- 3C-silicon carbide (F-43m), C-site H, relaxed off-site H, interstitial–vacancy-like configuration, defect charge +1: PBEsol (partly with r2SCAN force constants) + T-matrix (remark: not checked against measurements; the defect's scattering is probably a little low; a charged defect's resonance can depend on the cell's size; from a small supercell, whose images affect the defect strongly) lowest resonant phonon-scattering frequency (sharp or broad, from the scattering phase shifts) 4.6 THz
- wurtzite GaN (P63mc), interstitial B, charge +3: r2SCAN + T-matrix (remark: not checked against measurements; the defect's scattering is probably a little low; a charged defect's resonance can depend on the cell's size) lowest resonant phonon-scattering frequency (sharp or broad, from the scattering phase shifts) 2.3 THz